DFT results

## tetragonal BaRhAl$_4$Si$_2$ (space group P4/mmm, tetragonal)
PET-OMat-S (machine-learned potential) results
incompressibility: 83 GPa

## monoclinic ordered Na$_3$AlAs$_{0.5}$P$_{1.5}$ (space group Cm, monoclinic)
DFT (PBEsol) results
incompressibility: 27 GPa

## Sn3Ge2Si (space group P3m1)
DFT (PBEsol) results
incompressibility: 56 GPa

## tetragonal Ti$_4$RuCu (space group P4/mmm, tetragonal)
DFT (PBEsol) results
incompressibility: 153 GPa

## trigonal Hf$_2$CoPtGe$_2$ (space group P3m1, trigonal)
DFT (PBEsol) results
incompressibility: 168 GPa

## NiAsSe (space group Pmn21)
SevenNet-0 (machine-learned potential) results
incompressibility: 87 GPa

## tetragonal HfPdAl$_2$ (space group P4/mmm, tetragonal)
DFT (PBEsol) results
incompressibility: 138 GPa

## tetragonal Hf$_2$PdAg$_3$ (space group P4mm, tetragonal)
PET-OMAD-S (machine-learned potential) results
incompressibility: 136 GPa

## Sc5AlN6 (space group P2/m)
PET-OMAD-S (machine-learned potential) results
incompressibility: 206 GPa

## triclinic ordered Cd$_{0.25}$Hg$_{0.25}$Zn$_{0.5}$Se$_{0.75}$Te$_{0.25}$ (space group P1, triclinic)
PBE0 results
incompressibility: 53 GPa

## trigonal Sc$_2$N (space group P$\bar{3}$m1, trigonal)
DFT (PBEsol) results
incompressibility: 101 GPa

## rhombohedral ordered HgSe$_{0.25}$Te$_{0.75}$ (space group R3m, rhombohedral)
PET-OMAD-S (machine-learned potential) results
incompressibility: 43 GPa

## V3W5 (space group Im-3m)
DFT (PBEsol) results
incompressibility: 279 GPa

## cubic Rb$_3$SeO$_4$F (space group P$\bar{4}$3m, cubic)
DFT (PBEsol) results
incompressibility: 28 GPa

## cubic Sn$_3$C$_5$ (space group P$\bar{4}$3m, cubic)
DFT (r2SCAN) results
incompressibility: 167 GPa

## tetragonal SrLa$_2$AlO (space group P4/mmm, tetragonal)
hybrid DFT (HSE06) results
incompressibility: 62 GPa